[r²SCAN] Ba2Mg3ZnSn4 [P-4m2]: Drude plasma energy ħΩ_p = 4.36 eV, root-mean-square Fermi velocity = 10.4 ×10⁵ m/s, electrical resistivity times electron MFP = 31.0 ×10⁻¹⁶ Ω m², ħω_p,min = 0.72 eV, ħω_p (max) = 5.32 eV, figure of merit ρλ along the optimal transport axis = 21.2 ×10⁻¹⁶ Ω m²
[r²SCAN with spin–orbit coupling] tetragonal Ba₂PtUS₆ [No. 87]: magnitude of the valence-band spin splitting = 0.00 meV, spin-splitting parameter α of the valence band = 0.00 eV Å, conduction band spin-splitting energy = 0.00 meV, SOC-induced spin-splitting parameter α (conduction band) = 0.00 eV Å